crystal & space group & system & method & remark & result & expt. \\
\hline
CdZn3S3Te & P3m1 & +0.75% uniaxial strain along [1-100] & r²SCAN & without LO-TO splitting & highest zone-center phonon 332 cm⁻¹ & - \\
tetragonal CaZnGa3 & I-4m2, no. 119 & - & AM05 & - & density of states within about 0.2 eV of the Fermi level 0.196 states/eV per atom & - \\
Rb5CuSb2 & R-3m & on the lattice of K5CuSb2 & HSE06 & - & calculated band gap 1.70 eV & - \\
rock-salt YAs & Fm-3m & - & r²SCAN & - & lattice constant a 5.824 Å; density 5.508 g/cm³; mean distance to the nearest neighbour 2.912 Å; mean distance from Y to its 6 nearest neighbours 2.912 Å & a = 5.786 Å (NaCl type), density = 5.59 g/cm³ (cubic) \\
triclinic Mg2Cd2Zn2Se3S3 & P1, no. 1 & - & r²SCAN & - & mean distance from S to its 4 nearest neighbours 2.464 Å & - \\
triclinic Zn6S2TeSe3 & P1, no. 1 & +0.75% [001] uniaxial strain & r²SCAN & without LO-TO splitting & highest zone-center phonon 307 cm⁻¹ & - \\
rhombohedral GaSF & R3m, no. 160 & under 6 GPa & HSE06+D3 & - & calculated band gap 4.90 eV & - \\
orthorhombic LaYGa2 & Amm2, no. 38 & - & SevenNet-l3i5 (machine-learned potential) & - & volume 26.2 Å³ per atom & - \\
rhombohedral TiTaNb2Mo4 & R-3m, no. 166 & - & PBEsol & - & bulk modulus 223 GPa & - \\
hexagonal HfZrCGe & P-6m2, no. 187 & - & MACE-MPA-0 (machine-learned potential) & - & elastic constant C44 103.2 GPa; Poisson's ratio (Hill average) 0.273; longitudinal speed of sound in a polycrystal 5.556 km/s; transverse speed of sound in a polycrystal 3.107 km/s; elastic Debye temperature 406.7 K & - \\
rhombohedral Zn2SnGeO6 & R3, no. 146 & - & r²SCAN+rVV10 & - & calculated smallest direct gap 2.710 eV & - \\
monoclinic K3BrCl2F6 & C2/m, no. 12 & - & r²SCAN & - & mean electronic relative permittivity 2.166; long-wavelength refractive index (mean over directions) 1.472 & - \\